Calculated properties

Al7InN8 (P3m1); PET-OMat-S (machine-learned potential); formation energy: -1.24 eV atom⁻¹